First-principles data

Crystal	System	Functional	Remark	Initial-state ΔBE(O 1s) vs. the O mean in the defect-free film [eV]	O 1s binding energy shift without final-state effects, relative to the same atom in the absence of the defect [eV]
am-InGaZnO$_4$	O atom (bonded to 1 In, 2 Ga and 1 Zn; 3.54 Å from the defect) at interstitial H (charge +1; as a hydroxyl; nearest metals Ga at 2.3 Å, Ga at 2.4 Å, Zn at 2.6 Å, Zn at 2.6 Å and Ga at 2.9 Å)	DFT-r2SCAN	not checked against measurements; a learned potential made the glass; without the cell's charged background, about 0.2 eV higher per unit of positive charge; with the core hole its sign may differ	0.49	0.13